* bare θ-TaN(0001), ending in Ta, surface Ta atom (bonded to 3 N, and to Ru of the adsorbate; level with the adsorbate-free surface's top heavy atom; one of 3 alike) beside reacted RuO4 (split into Ru (on Ta) and 4 × O (on Ta)), adsorbed at a surface density of 1.12 × 10¹⁴ per cm²: r2SCAN ΔSCF on r2SCAN+rVV10 geometries (remark: its lab check passed, but had no case like this; the surface is metastable, as it has a lower form; its calibration, in a metal, may not carry over; other products may be lower) core-level Ta 4f7/2 binding energy (from the Fermi level, calibrated to one measured line) 22.87 eV
* clean Ta(110), surface Ta atom (bonded to 10 Ta, and to Ti of the adsorbate; 0.3 Å below the adsorbate-free surface's top heavy atom) beside the adsorbed product of the step TiCl3* → TiCl2* + Cl* (earlier: TiCl4 dissociates at its bond to Cl), adsorbed at a surface density of 0.81 × 10¹⁴ per cm²: r2SCAN ΔSCF on r2SCAN+rVV10 geometries (remark: its lab check passed, but had no case like this; may be in another magnetic state; the product may have lower forms) core-level Ta 4f7/2 binding energy (from the Fermi level, calibrated to one measured line) 21.33 eV, core-level Ta 4f7/2 binding-energy shift (relative to the substrate's own line) -0.24 eV, initial-state part of the Ta 4f7/2 shift (relative to the substrate's own line) -0.25 eV, final-state (screening) part of the Ta 4f7/2 shift (relative to the substrate's own line) 0.01 eV